Crystal & Space group & System & Theory & Remark & Result & experimental value \\
\hline
Ga2Te3 & I41md & - & vdW-DF2 & - & hole mass (harmonic mean over directions) 0.298 m_e & Ga2Te3 (α, cubic, F-43m): hole mass = 0.23 m_e \\
monoclinic HgAu2SiS3Se & Cm & - & BEEF-vdW & doubtful: it relaxed to a cell whose proportions differ from the given one's by over 8% & electron effective mass 0.55 electron masses & - \\
tetragonal PbAg2SiO4 & I-4 & external pressure of 16 GPa & evGW@r2SCAN & - & calculated smallest direct gap 2.385 eV & - \\
orthorhombic ZrLaNO2 & I2_12_12_1 & - & DFT-r2SCAN & - & volume 14.2 Å³ per atom & - \\
monoclinic Pd3Au4Mn2 & C2/m & at the lattice parameters of Mn2Au4Cu3 & DFT-r2SCAN & - & magnetic moment 0.99 μB per atom & - \\
tetragonal Al2CuNi & P4/mmm & biaxially strained by +1% in the (001) plane & DFT-r2SCAN & - & lattice constant a 2.931 Å; lattice constant c 5.751 Å; density 5.921 g/cm³; mean distance to the nearest neighbour 2.505 Å; shortest distance from Al to its first shell of neighbours 2.487 Å; longest distance from Al to its first shell of neighbours 3.002 Å & - \\
triclinic C6H4F4Br2N2 & P-1 & at the lattice parameters of C6H4F4I2N2 & DFT (LDA) & doubtful & hole mass (harmonic mean over directions) 2.825 m_e & - \\
monoclinic PtMo2TaSe8 & P2/m & - & DFT-HSE06 & - & density of states within about 0.4 eV of the Fermi level 0.395 states/eV per atom & - \\